* MgCo₂In (P4/mmm): RPA@r2SCAN (remark: doubtful: it includes the strain energy of another functional's geometry) E_f 0.13 eV/atom
* IrAu₇ (Fm-3m): MACE-MPA-0 (machine-learned potential) E_f 0.16 eV/atom